{"formula": "tetragonal Ti4PtCu", "sg": "P4/mmm", "xc": "r2SCAN+SOC", "enthalpy of formation [eV atom⁻¹]": -0.42}
{"formula": "hexagonal NbAl", "sg": "P-6m2", "xc": "PET-OMAD-S (machine-learned potential)", "remark": "without LO-TO splitting", "maximum zone-center phonon frequency (no LO-TO splitting) [cm^-1]": 348}
{"formula": "LaGa6Si", "sg": "P4/mmm", "xc": "r2SCAN+SOC", "volume per atom [Å^3/atom]": 19.7}
{"formula": "triclinic ZnIn2S2Se2", "sg": "P1", "case": "at a pressure of 6 GPa", "xc": "r²SCAN", "remark": "without LO-TO splitting", "maximum zone-center phonon frequency (no LO-TO splitting) [cm^-1]": 344}
{"formula": "As5P3", "sg": "P1", "xc": "vdW-DF2", "volume per atom [Å^3/atom]": 26.1}
{"formula": "tetragonal lithia", "sg": "P4_2/mnm", "case": "-1.2% isotropic strain within the (110) plane", "xc": "PBE0", "computed direct band gap [eV]": 5.878}
{"formula": "Bi2O2Te", "sg": "I4/mmm", "xc": "r2SCAN+D3(BJ)", "volume per atom [Å^3/atom]": 20.0}
{"formula": "monoclinic AlInSi2O7", "sg": "C2", "xc": "AM05", "harmonic mean of the directional hole effective masses [mₑ]": 2.279}
{"formula": "orthorhombic WGe5C6", "sg": "C222", "case": "at a pressure of 3 GPa", "xc": "r²SCAN", "maximum distance from Ge to its first-shell neighbors [Å]": 2.001, "ΔV/V0 [%]": -1.585}
{"formula": "rhombohedral Sc2SiTe", "sg": "R-3m", "xc": "PET-OMat-S (machine-learned potential)", "C44 [GPa]": 51.54, "ν (Hill average)": 0.258, "vL (polycrystal) [km s⁻¹]": 5.152, "aggregate shear-wave velocity VS [km s⁻¹]": 2.941, "elastic Debye temperature θD [K]": 341.4}
{"formula": "monoclinic Hf5ZrC", "sg": "Cm", "xc": "AM05", "remark": "doubtful: it includes the strain energy of another functional's geometry", "enthalpy of mixing ΔH_mix from the P-31m end members Hf6C and Zr6C [meV atom⁻¹]": 0.938}
{"formula": "rhombohedral ordered In0.4Al0.6N", "sg": "R3m", "case": "+1% isotropic strain within the (0001) plane", "xc": "GGA-PBEsol", "remark": "doubtful", "mean high-frequency relative permittivity": 6.076, "long-wavelength refractive index n∞ averaged over polarisation directions": 2.465}
{"formula": "rhombohedral ordered RhBiSe0.75S0.25", "sg": "R3", "case": "+0.8% uniaxial strain parallel to [11-20]", "xc": "r²SCAN", "volume per atom [Å^3/atom]": 20.9}
{"formula": "tetragonal ordered In0.6Al0.4P", "sg": "I-4m2", "xc": "GGA-PBEsol", "compression modulus [GPa]": 75}
{"formula": "V2ZnN", "sg": "R-3m", "case": "on the lattice of Ti2ZnN", "xc": "GGA-PBEsol", "DOS near EF (about ±0.2 eV) [states/eV per atom]": 0.654, "mean Fermi velocity ⟨vF⟩ [10⁵ m/s]": 2.894, "Drude plasma energy ħω_p averaged over directions [eV]": 3.731, "ωp (basal plane) [eV]": 3.495, "bare c-axis plasma frequency ωp,c [eV]": 4.162, "⟨ρλ⟩ (orientational average) [10⁻¹⁶ Ω m²]": 12.24}
{"formula": "tetragonal Cu3SnTe4", "sg": "I-42m", "xc": "PET-OMAD-S (machine-learned potential)", "C44 [GPa]": 23.25, "ν (Hill average)": 0.367, "vL (polycrystal) [km s⁻¹]": 3.496, "aggregate shear-wave velocity VS [km s⁻¹]": 1.602, "elastic Debye temperature θD [K]": 178.9}